compound, space group, system, functional, result
Mg₂IrGe₂, "C2/m, no. 12", 193Ir nuclear gamma resonance (NGR) spectrum, r²SCAN, Ir Mössbauer isomer shift with respect to iridium metal 0.51 mm/s
Y₂Sc₂Si₂N, "I4/mmm, no. 139", -, r²SCAN, Y magnetic moment 0.09 Bohr magnetons; Sc magnetic moment 0.06 Bohr magnetons